Computed values

a-InGaZnO<sub>4</sub> (low density, 5.53 g/cc), O atom (bonded to 1 In, 1 Ga and 1 Zn at 1.87 to 2.09 Å), defect-free, quenched sample 1 by r2SCAN (remark: such values missed their lab check; a learned potential made the glass) => ¹⁷O quadrupolar coupling constant C_Q 3.94 MHz, EFG tensor asymmetry 0.58